DFT results

crystal & symmetry & case & theory & result \\
\hline
hexagonal WHf3S8 (tungsten hafnium sulfide) & #187 & - & HLE17 & density of states within about 0.4 eV of the Fermi level 0.321 states/eV per atom \\
ScCoAgZn & Imm2 & - & PBEsol & density of states within about 0.4 eV of the Fermi level 0.675 states/eV per atom; spin polarisation near the Fermi level -6.65 %; highest zone-centre vibration of the computed cell 248.8 cm⁻¹; largest spin moment on one atom 0.588 μB \\
tetragonal intermetallic Mn2Fe4Al3In3 & #139 & - & mBEEF & density of states within about 0.4 eV of the Fermi level 0.555 states/eV per atom; spin polarisation near the Fermi level -46.22 %; largest spin moment on one atom 3.442 μB \\
Hf2V3NbN6 & P-6m2 & on the lattice of Hf2Ta3NbN6 & LDA & density of states within about 0.4 eV of the Fermi level 0.481 states/eV per atom \\
hexagonal HfTi2S3 (hafnium titanium sulfide) & #190 & - & rev-vdW-DF2 & density of states within about 0.4 eV of the Fermi level 0.269 states/eV per atom \\
orthorhombic intermetallic Zr3Mo & #74 & - & vdW-DF3-opt1 & density of states within about 0.4 eV of the Fermi level 1.282 states/eV per atom \\
monoclinic intermetallic Ba2Sr3Pd & #12 & - & r2SCAN & density of states within about 0.4 eV of the Fermi level 0.974 states/eV per atom \\
tetragonal HfZrV2Ge2 (hafnium zirconium vanadium germanide) & #99 & - & MS2 & density of states within about 0.4 eV of the Fermi level 0.477 states/eV per atom \\
Zr4TiNbN6 & P3m1 & - & MS2 & density of states within about 0.4 eV of the Fermi level 0.354 states/eV per atom \\
monoclinic AlIn3N2PAs & #6 & - & PBEsol & density of states within about 0.4 eV of the Fermi level 0.131 states/eV per atom; highest zone-centre vibration of the computed cell 492.6 cm⁻¹; energy of mixing from In4N2PAs and Al4N2PAs in the Pmm2 structure 18.89 meV/atom \\
orthorhombic intermetallic Pt2AgGa & #69 & - & rev-vdW-DF2 & density of states within about 0.4 eV of the Fermi level 0.270 states/eV per atom \\
tetragonal intermetallic CrCo2Al & #139 & - & r2SCAN & density of states within about 0.4 eV of the Fermi level 0.767 states/eV per atom; spin polarisation near the Fermi level 74.71 %; largest spin moment on one atom 1.574 μB \\
monoclinic Lu2ScSn3O6 (lutetium scandium tin oxide) & #12 & - & r2SCAN & density of states within about 0.4 eV of the Fermi level 0.121 states/eV per atom \\
tetragonal intermetallic MnVCo6Al4 & #139 & - & LDA & density of states within about 0.4 eV of the Fermi level 0.779 states/eV per atom; spin polarisation near the Fermi level 9.80 %; largest spin moment on one atom 2.740 μB \\
orthorhombic AlB3N2As2 & #35 & - & PBEsol & density of states within about 0.4 eV of the Fermi level 0.223 states/eV per atom; highest zone-centre vibration of the computed cell 847.5 cm⁻¹ \\
orthorhombic HfNi2B2 (hafnium nickel boride) & #69 & - & vdW-DF & density of states within about 0.4 eV of the Fermi level 0.542 states/eV per atom \\